First-principles data

When substitutional Be on the Hf site (BeHf) in HfZrO4 (space group P-1, no. 2) (ordered alloy) is calculated with HSE06 (remark: this charge state isn't settled), the distance from the Be atom to its nearest neighbour, O (charge +2) is 1.64 Å, the displacement of the Be atom from the lattice site (charge +2) is 0.92 Å, the distance from the Be atom to its nearest neighbour, O (charge +1) is 1.58 Å, the displacement of the Be atom from the lattice site (charge +1) is 1.00 Å, the distance from the Be atom to its nearest neighbour, O (charge -2) is 1.54 Å and the displacement of the Be atom from the lattice site (charge -2) is 1.05 Å.